{"formula": "Fe2Ni5Al", "sg": "P4/mmm", "xc": "r2SCAN", "magnetic polarization (J = μ_0M) from r2SCAN [T]": 1.08}
{"formula": "kagome FeSn", "sg": "P6/mmm", "xc": "r2SCAN", "magnetic polarization (J = μ_0M) from r2SCAN [T]": 0.77, "anisotropy field μ0H_A (self-consistent r2SCAN) [T]": -2.0, "(BH)max upper limit (r2SCAN, self-consistent) [kJ/m³]": 0, "κ (magnetic hardness, r2SCAN, self-consistent)": 0.00}
{"formula": "Mn3W2Si", "sg": "P6_3/mmc", "xc": "r2SCAN", "magnetic polarization (J = μ_0M) from r2SCAN [T]": 0.00}
{"formula": "Ni6FeTi", "sg": "P4/mmm", "xc": "r2SCAN", "magnetic polarization (J = μ_0M) from r2SCAN [T]": 0.69}
{"formula": "t-Fe3B", "sg": "I-4", "xc": "r2SCAN", "magnetic polarization (J = μ_0M) from r2SCAN [T]": 2.15}
{"formula": "MnCaC", "sg": "P4/nmm", "xc": "r2SCAN", "magnetic polarization (J = μ_0M) from r2SCAN [T]": 0.00}
{"formula": "Mn2Pd3", "sg": "Cmmm", "xc": "r2SCAN", "magnetic polarization (J = μ_0M) from r2SCAN [T]": 0.00}
{"formula": "Al2Fe3Ge", "sg": "P-3m1", "xc": "r2SCAN", "magnetic polarization (J = μ_0M) from r2SCAN [T]": 0.00}
{"formula": "rhombohedral FeF3", "sg": "R-3c", "xc": "r2SCAN", "magnetic polarization (J = μ_0M) from r2SCAN [T]": 0.00}
{"formula": "Mn5Ga", "sg": "Cmmm", "xc": "r2SCAN", "magnetic polarization (J = μ_0M) from r2SCAN [T]": 0.00}
{"formula": "FeCoAl2", "sg": "P4/mmm", "xc": "r2SCAN", "magnetic polarization (J = μ_0M) from r2SCAN [T]": 0.21}
{"formula": "hexagonal MnSb", "xc": "r2SCAN", "magnetic polarization (J = μ_0M) from r2SCAN [T]": 1.00}
{"formula": "MnPd5", "sg": "Cmmm", "xc": "r2SCAN", "magnetic polarization (J = μ_0M) from r2SCAN [T]": 0.75, "anisotropy field μ0H_A (self-consistent r2SCAN) [T]": 1.12, "(BH)max upper limit (r2SCAN, self-consistent) [kJ/m³]": 113, "κ (magnetic hardness, r2SCAN, self-consistent)": 0.86}
{"formula": "Fe3Ni12Ge", "sg": "P4/mmm", "xc": "r2SCAN", "magnetic polarization (J = μ_0M) from r2SCAN [T]": 1.13}
{"formula": "MnCd2I6", "sg": "P-31m", "xc": "r2SCAN", "magnetic polarization (J = μ_0M) from r2SCAN [T]": 0.00}
{"formula": "CoFe6Ge", "sg": "R-3m", "xc": "r2SCAN", "magnetic polarization (J = μ_0M) from r2SCAN [T]": 2.19, "anisotropy field μ0H_A (self-consistent r2SCAN) [T]": 0.8, "(BH)max upper limit (r2SCAN, self-consistent) [kJ/m³]": 896, "κ (magnetic hardness, r2SCAN, self-consistent)": 0.44}